Calculated properties

* bare Si(100) slab with p(2×2) buckled dimer rows, etch step (*Si)2(*SiCl)SiCl → the surface without it + SiCl2(g) (SiCl2 leaving, with its neighbour's Cl; once the site has reacted with 1 Cl2), 1.18 nm² cell: HSE06-D3(BJ)//r²SCAN+rVV10 (remark: r2SCAN+rVV10 missed its lab check on barriers; for the first to leave a perfect terrace; it's only for a move to another site; the saddle may be that of another motion) barrier height 3.83 eV, reverse activation barrier relative to the adsorbed products 0.89 eV, overall barrier including desorption (largest rise from any state to a later one) 5.75 eV
* hydroxylated monoclinic-phase HfO2 (-111), OH site density 2.3 per nm² terminal plus 2.3 per nm² bridging, reaction O-H* + O-MoO2Cl* → (O)2MoO2* + HCl (later ligand exchange; following O-H* + MoO2Cl2 → O-MoO2Cl* + HCl; the grafted Mo is bonded to two O of the surface), 1.31 nm² cell: RPBE//r²SCAN+rVV10 (remark: r2SCAN+rVV10 missed its lab check on barriers; a higher saddle may lie on the way; a lower path may exist; the saddle may be that of another motion) forward activation energy 3.12 eV, activation energy of the reverse reaction starting from an intermediate 0.05 eV
* rutile SnO2(110), hydroxylated with 4.7 terminal OH/nm² and 4.7 bridging OH/nm², reaction O-H* + O-Sn(NMe2)3* → (O)2Sn(NMe2)2* + HNMe2 (later ligand exchange; following O-H* + Sn(NMe2)4 → O-Sn(NMe2)3* + HNMe2; the grafted Sn is bonded to one O and one OH of the surface), 1.29 nm² cell: rev-vdW-DF2//r²SCAN+rVV10 (remark: r2SCAN+rVV10 missed its lab check on barriers; a lower path may exist; sensitive to the slab's thickness) forward activation energy 0.33 eV
* H-Ge(111) surface with each top Ge atom singly terminated, etch step (*Ge)3GeH + H2O(g) + H2O(g) → (*Ge)2GeH(OH) + *GeH + H2O(g) (H2O breaking the Ge-Ge back bond, with a second H2O as the proton's relay), 1.25 nm² cell: RPBE//r²SCAN+rVV10 (remark: r2SCAN+rVV10 missed its lab check on barriers) reaction barrier measured from the adsorbed initial state 2.88 eV, ΔE‡ measured from the separated reactants 2.91 eV, E_a,rev (from adsorbed products) 1.57 eV, overall energy barrier (largest increase from any state to a subsequent one, including desorption) 2.91 eV
* NH2/NH-terminated amorphous Si3N4 (4.3 NH2/nm², 4.3 NH/nm²), reaction Mo(NMe2)4 → MoC8H24N4* (in which the surface's N-Si bond parts; Mo(NMe2)4 = tetrakis(dimethylamido)molybdenum), 1.16 nm² cell: r²SCAN+rVV10 (remark: this method missed its lab check on barriers; a structure isn't fully relaxed; its edge-sharing tetrahedra may be unusually reactive; one patch of a glass that a learned potential made; the adsorbed and transition states count from slightly different forms of the surface; the slab has a lower form) energy barrier with respect to the adsorbed state 1.44 eV
* H-covered 4H-SiC(0001) with one adatom bound to each topmost Si, etch step (*C)2SiF2 + HF(g) → (*C)SiF3 + *CH (HF breaking the Si-C back bond; once the site has reacted with 1 HF), 0.98 nm² cell: rev-vdW-DF2//r²SCAN+rVV10 (remark: r2SCAN+rVV10 missed its lab check on barriers; on the hexagonally stacked one of this polytype's two terraces) reaction barrier measured from the adsorbed initial state 2.06 eV, ΔE‡ measured from the separated reactants 1.86 eV
* clean TiSi2(001) with the C54 structure, reaction Hf(NMe2)4 → C8H23HfN4* + H* (by C-H scission; Hf(NMe2)4 = tetrakis(dimethylamido)hafnium), 1.57 nm² cell: r²SCAN+rVV10 (remark: this method missed its lab check on barriers; the slab has a lower form) energy barrier with respect to the adsorbed state 1.02 eV, transition-state energy referenced to the reactants at infinite separation -2.46 eV
* hydroxylated α-cristobalite SiO2(101) (4.9 OH/nm², single silanols), etch step (*O)Si(OH)3 + H2O(g) → *OH + Si(OH)4(g) (H2O breaking the last Si-O back bond, with a neighbouring group of the surface as the proton's relay; once the site has reacted with 2 H2O), 1.63 nm² cell: HSE06-D3(BJ)//r²SCAN+rVV10 (remark: r2SCAN+rVV10 missed its lab check on barriers) reaction barrier measured from the adsorbed initial state 1.73 eV, ΔE‡ measured from the separated reactants 1.02 eV, E_a,rev (from adsorbed products) 1.40 eV
* amorphous Al2O3 with 7.2 OH per 100 Å² of surface, reaction PH2(tBu) → C4H10P* + H* (by P-H scission, with the H going to the surface's O; PH2(tBu) = (tert-butyl)phosphine), 1.11 nm² cell: ωB97M-V//r²SCAN+rVV10 (remark: r2SCAN+rVV10 missed its lab check on barriers; a lower path may exist; one patch of a glass that a learned potential made; the slab has a lower form) energy barrier with respect to the adsorbed state 1.92 eV, transition-state energy referenced to the reactants at infinite separation 0.97 eV
* clean molybdenum (110) surface, reaction Cl* + H* → HCl (ligand's removal by adsorbed hydrogen; following HCl → Cl* + H*), 1.12 nm² cell: RPBE//r²SCAN+rVV10 (remark: not checked against measurements; no saddle was found) forward activation energy 2.19 eV
* otherwise H-terminated Si(110), reaction GeH4(g) → GeH3* + H* (dissociative adsorption) at two bonded surface atoms (bare Ge and bare Ge), 1.25 nm² cell: HSE06-D3(BJ)//r²SCAN+rVV10 (remark: r2SCAN+rVV10 missed its lab check on barriers) activation energy with respect to the adsorbed reactant 0.81 eV, apparent barrier referenced to separated reactants 0.35 eV, ΔE‡_rev 2.34 eV, E_a,overall (largest energy increase from any state to a later one) 0.81 eV
* clean (2×1)-reconstructed Ge0.875Sn0.125(001) under −1.9% epitaxial strain, matched to Ge, reaction GeH4(g) → GeH3* + H* (dissociative adsorption) at the two atoms of one dimer (bare Ge and bare Ge), 2.56 nm² cell: r²SCAN+rVV10 (remark: this method missed its lab check on barriers; one random arrangement of the alloy) activation energy with respect to the adsorbed reactant 0.61 eV, apparent barrier referenced to separated reactants 0.23 eV, ΔE‡_rev 1.87 eV, E_a,overall (largest energy increase from any state to a later one) 0.61 eV
* pristine TiN(100), reaction [CH3O]* + Ru(PhEt)(Et-chd) → [CH3O]Ru(PhEt)* + Et-chd (Ru(PhEt)(Et-chd) = (1-ethyl-1,4-cyclohexadiene)(ethylbenzene)ruthenium) at a full inhibitor layer of trimethoxy(propyl)silane (bound by Si(nPr)(OMe)3 → SiC5H13O2* + CH3O*; 1.7 per nm²), 1.78 nm² cell: optB88-vdW//r²SCAN+rVV10 (remark: not checked against measurements; a spectator ligand has slipped on or left its metal; from a constrained structure, not a true saddle; its electronic state is in doubt) energy barrier with respect to the adsorbed state 2.42 eV
* bare Rh(111), reaction Cu(acac)2 → Cu(acac)* + acac* (dissociative adsorption), 0.99 nm² cell: rev-vdW-DF2//r²SCAN+rVV10 (remark: r2SCAN+rVV10 missed its lab check on barriers; a higher saddle may lie on the way; crowded by its periodic images; its electronic state is in doubt; r2SCAN+rVV10's magnetism here may be an artefact; the saddle covers only a later part of the step) energy barrier measured from the start of the path 0.48 eV, apparent barrier referenced to separated reactants -2.32 eV, ΔE‡_rev 0.64 eV, E_a,overall (largest energy increase from any state to a later one) 0.48 eV
* H-covered In0.5Ga0.5P(001)-2×2, reaction SiH4(g) + H* → SiH3* + H2(g) (exchange with a surface group; the molecule's H atom bonds to the surface group's H atom, and the rest of the molecule stays on the surface) at a surface P atom, one H on each dimer, 1.28 nm² cell: RPBE//r²SCAN+rVV10 (remark: not checked against measurements; one random arrangement of the alloy) activation energy with respect to the adsorbed reactant 1.67 eV, apparent barrier referenced to separated reactants 1.82 eV, E_a,rev (from adsorbed products) 1.40 eV, overall energy barrier including desorption (largest rise from any state to a later one) 1.82 eV
* non-crystalline ZrSiO4, reaction Zr-O + H2O → Zr-OH + H-O of one molecule with one Zr-O bond, at the bond with the lowest transition state found: rev-vdW-DF2 on r²SCAN+rVV10 geometries (remark: barely checked against measurements; a learned potential made the glass; probably about 0.2 eV too low, to judge by coupled cluster on molecules; the search is unsure in glasses with a metal; the attacked bond doesn't fully break) activation barrier ΔE‡ referenced to the molecule's most stable precursor state at the bond 0.33 eV
* hydrogenated amorphous silicon carbonitride (SiCN:H) with 39% H (modelled as Si36N22C28H54), reaction Si-N + HBr → Si-Br + H-N of one molecule with one Si-N bond, mean over 3 typical bonds: PBE0-D3(BJ) on r²SCAN+rVV10 geometries (remark: barely checked against measurements; the glass is a bond-switching model; probably about 0.2 eV too low, to judge by coupled cluster on molecules; many such bonds gave no path; at some sites the molecule is no longer intact at the start) activation barrier ΔE‡ referenced to the molecule's most stable precursor state at the bond 0.82 eV
* clean (110) surface of copper, reaction BuSH → SH* + C4H9* (BuSH = butanethiol), 1.08 nm² cell: r²SCAN+rVV10 (remark: this method missed its lab check on barriers) energy barrier with respect to the adsorbed state 1.06 eV, transition-state energy referenced to the reactants at infinite separation -0.32 eV
* hydroxylated bixbyite In2O3(111) (3.4 bridging OH nm⁻²), reaction O-H* + O-Sn(NMe2)3* → (O)2Sn(NMe2)2* + HNMe2 (later ligand exchange; following O-H* + Sn(NMe2)4 → O-Sn(NMe2)3* + HNMe2; the grafted Sn is bonded to one O of the surface), 1.78 nm² cell: RPBE//r²SCAN+rVV10 (remark: r2SCAN+rVV10 missed its lab check on barriers; a higher saddle may lie on the way; the saddle covers only a later part of the step) forward activation energy 0.59 eV, E_a,rev (from adsorbed products) -0.04 eV
* clean aluminum (111) surface, reaction HfCl4 → HfCl3* + Cl* (dissociative adsorption), 1.10 nm² cell: RPBE//r²SCAN+rVV10 (remark: r2SCAN+rVV10 missed its lab check on barriers) activation energy with respect to the adsorbed reactant 0.21 eV, apparent barrier referenced to separated reactants 0.52 eV, ΔE‡_rev 0.09 eV, E_a,overall (largest energy increase from any state to a later one) 0.52 eV
* unpassivated a-InGaZnO4 surface, reaction H2O → OH* + H* (dissociative adsorption), 1.16 nm² cell: HSE06-D3(BJ)//r²SCAN+rVV10 (remark: r2SCAN+rVV10 missed its lab check on barriers; one patch of a glass that a learned potential made) ΔE‡ relative to the adsorbed reactants 0.07 eV, E(TS) − E(separated reactants) -1.29 eV, barrier ΔE‡ to the back reaction 0.11 eV
* hydroxylated monoclinic ZrO2(-111) with 4.5 bridging OH/nm², reaction O-H* + (O)2Zr(C5H5)(NMe2)* → (O)3Zr(C5H5)* + HNMe2 (later ligand exchange; following O-H* + ZrCp(NMe2)3 → O-Zr(C5H5)(NMe2)2* + HNMe2 and then O-H* + O-Zr(C5H5)(NMe2)2* → (O)2Zr(C5H5)(NMe2)* + HNMe2; the grafted Zr is bonded to three O of the surface), 1.33 nm² cell: rev-vdW-DF2//r²SCAN+rVV10 (remark: r2SCAN+rVV10 missed its lab check on barriers) forward activation energy 1.03 eV, E_a,rev (from adsorbed products) 0.69 eV, overall energy barrier including desorption (largest rise from any state to a later one) 1.23 eV
* AlN(0001) with 0.75 ML NH2 + 0.25 ML NH3 on the surface Al atoms, reaction N-H* + RuCp2 → N-Ru(C5H5)* + CpH (RuCp2 = bis(cyclopentadienyl)ruthenium), 1.00 nm² cell: r²SCAN+rVV10 (remark: this method missed its lab check on barriers; the polar slab has an unscreened field) energy barrier with respect to the adsorbed state 3.63 eV, transition-state energy referenced to the reactants at infinite separation 3.06 eV
* OH/H-terminated GaN(10-10) (one OH per surface Ga, one H per surface N), etch step *Ga + *OH + HBr(g) → *Ga-Br + H2O(g) (HBr turning OH into H2O), 0.99 nm² cell: HSE06-D3(BJ)//r²SCAN+rVV10 (remark: not checked against measurements; a higher saddle may lie on the way; the saddle covers only a later part of the step) activation energy E_a referenced to the path's starting point 0.32 eV, ΔE‡ measured from the separated reactants -0.82 eV, overall energy barrier (largest increase from any state to a subsequent one, including desorption) 0.66 eV